Simulation summary

TaIrSi(110) slab [Pnma], 8.1-Å-thick slab
functional: r²SCAN
mean distance to the closest neighbouring atom: 2.434 angstrom
separation of the film's two opposite outermost atomic planes: 7.229 angstrom
minimum interatomic distance: 2.280 angstrom

Ti4Al3, (0001) film, thickness ≈ 11 Å, Si substituted for the outermost Al
functional: PBEsol
mean distance to the closest neighbouring atom: 2.640 angstrom
thickness between the outermost atoms: 8.832 angstrom
shortest interatomic distance between a substituted site and the remainder of the film: 2.551 angstrom

Ba2Au2SnAs [P-6m2], (11-20) surface, 9.2 Å film
functional: r²SCAN
mean distance to the closest neighbouring atom: 2.826 angstrom
separation of the film's two opposite outermost atomic planes: 7.608 angstrom
minimum interatomic distance: 2.512 angstrom

Y2ScAu(100) slab [Imm2], 7.1-Å-thick slab
functional: r²SCAN
mean distance to the closest neighbouring atom: 2.831 angstrom
separation of the film's two opposite outermost atomic planes: 5.367 angstrom
minimum interatomic distance: 2.640 angstrom

In2Ga2As3Sb(010) slab [Cm], 8.4-Å-thick slab
functional: r²SCAN
mean distance to the closest neighbouring atom: 2.528 angstrom
separation of the film's two opposite outermost atomic planes: 7.610 angstrom
minimum interatomic distance: 2.446 angstrom

VAu8(110) slab [I4/mmm], 12.3-Å-thick slab
functional: r²SCAN
remark: not the ground state
mean distance to the closest neighbouring atom: 2.829 angstrom
separation of the film's two opposite outermost atomic planes: 10.35 angstrom
minimum interatomic distance: 2.800 angstrom

Au4Si, (110) film, about 8 Å thick, with Cu for the outermost Au
functional: PBEsol
mean distance to the closest neighbouring atom: 2.387 angstrom
thickness between the outermost atoms: 5.918 angstrom
shortest interatomic distance between a substituted site and the remainder of the film: 2.324 angstrom

Ba3CaMg(001) slab [Cmcm], 9.3-Å-thick slab
functional: r²SCAN
mean distance to the closest neighbouring atom: 3.814 angstrom
separation of the film's two opposite outermost atomic planes: 6.952 angstrom
minimum interatomic distance: 3.569 angstrom

AgCd2GaS4 [I-42m], (100) surface, 14.4 Å film
functional: HSE06
mean distance to the closest neighbouring atom: 2.358 angstrom
separation of the film's two opposite outermost atomic planes: 14.74 angstrom
minimum interatomic distance: 2.212 angstrom

CsSnF3(010) slab [Pnma], 9.0-Å-thick slab
functional: PBEsol
mean distance to the closest neighbouring atom: 2.232 angstrom
separation of the film's two opposite outermost atomic planes: 7.323 angstrom
minimum interatomic distance: 2.052 angstrom

AgBi2F8(110) slab [C2/m], 10.5-Å-thick slab
functional: PBEsol
mean distance to the closest neighbouring atom: 2.167 angstrom
separation of the film's two opposite outermost atomic planes: 10.56 angstrom
minimum interatomic distance: 2.019 angstrom

CrPd8(110) slab [I4/mmm], 11.6-Å-thick slab
functional: r²SCAN
remark: not the ground state
mean distance to the closest neighbouring atom: 2.706 angstrom
separation of the film's two opposite outermost atomic planes: 9.624 angstrom
minimum interatomic distance: 2.674 angstrom